Computed values

formula & space group & system & theory & remark & result \\
\hline
ZnInAlTe$_{4}$ & I$\bar{4}$, tetragonal & Pb atom occupying an Al lattice site, 1/5 substitution & DD-r2SCANH & doubtful & computed largest energy gap near the Fermi level 0.823 eV \\
L10 PtHg(110) & - & 16.8 Å thick film & r²SCAN & doubtful & N(E) within ~0.2 eV of E$_{F}$ 0.312 states/eV per atom \\
CrGe$_{2}$F$_{6}$ & P$\bar{1}$, triclinic & neutral vacancy on the F sublattice (site 2 of 3), 36 atoms per supercell & DD-r2SCANH & - & computed largest energy gap near the Fermi level 3.412 eV; computed HOMO-LUMO energy gap ΔE$_{HL}$ 3.412 eV; M$_{tot}$ per cell 15 μB; maximum local spin moment 3.382 μB \\
NbRh(001) & P2/m, monoclinic & 18.0 Å thick film & HSE03 & doubtful: it includes the strain energy of another functional's geometry & surface formation energy 2.3 J/m2 \\
ScRhPtIn & - & (100) thin film, about 11 Å thick, with gallium in place of the outermost indium & GGA-PBEsol & - & N(E) within ~0.2 eV of E$_{F}$ 0.444 states/eV per atom \\
Ca$_{2}$Cu$_{2}$CoO$_{2}$S$_{2}$ & I4/mmm, tetragonal & - & DFT-LDA & - & N(E) within ~0.4 eV of E$_{F}$ 0.407 states/eV per atom; spin polarisation near the Fermi level -74.82 % \\
MgLaCu(10$\bar{1}$0) & P$\bar{6}$2m, hexagonal & 6.6 Å thick film & EV93 & - & WF 2.5 eV \\
Sr3GeO & Pnma & (001) surface, 10.6 Å film & r²SCAN & - & surface formation energy 0.6 J/m2 \\
AgSn$_{2}$Bi(001) & Cmcm, orthorhombic & 12.8 Å thick film & HSE & - & WF 4.2 eV \\
Mg$_{9}$LaRh$_{3}$ & P$\bar{1}$, triclinic & neutral vacancy on the Rh sublattice (next to 10 Mg), 26-site supercell, all Δμ = 0 relative to the elemental phases & r2SCAN+SOC & doubtful: it includes the strain energy of another functional's geometry & formation energy 2.1 eV \\
Nb$_{2}$MnPd(110) & P4/mmm, tetragonal & 4.1 Å thick film & BLYP & - & WF 3.6 eV \\
WMoVSe$_{6}$ & - & freestanding sheet & HSEsol & - & maximum local spin moment 1.202 μB \\